Calculations on AlMe2Cl adsorbed on bare β-Ga2O3(010) (coverage 0.73 per nm², intact) with r²SCAN+rVV10 (remark: the surface is metastable, as it has a lower form; at best metastable, as a reacted form is lower in r2SCAN+rVV10) yield a net charge of the adsorbed species by Bader partitioning of 0.49 e and an adsorption-induced change in vacuum level, ΔE_vac of -0.04 eV. With r²SCAN+rVV10, we obtain for SiCl4 adsorbed on GaN(0001), with H on three in four of the top Ga atoms (coverage 0.95 per nm², intact) (remark: the slab has an unscreened polarization field; at best metastable, as a reacted form is lower in r2SCAN+rVV10; a bond of the surface opens) a net charge of the adsorbed species by Bader partitioning of 0.05 e and an adsorption-induced change in vacuum level, ΔE_vac of -0.96 eV. Calculations on surface-bound RhO(acac) on Rh(111) (acac: acetylacetonate) with rev-vdW-DF2 yield a net charge of the adsorbed species by Bader analysis of -0.48 e, a work function shift on adsorption at 1 adsorbate per 1.01 nm² of -0.98 eV and a highest unscaled harmonic adsorbate frequency ω_max of 3046 1/cm. Calculations on Ti(CH2)(CH3)Cp2 adsorbed on Si-terminated TiSi(210) (axes b < c < a) with rev-vdW-DF2 yield a net charge of the adsorbed species by Bader analysis of -0.97 e, a work function shift on adsorption at 1 adsorbate per 1.95 nm² of -0.80 eV and a highest unscaled harmonic adsorbate frequency ω_max of 3158 1/cm.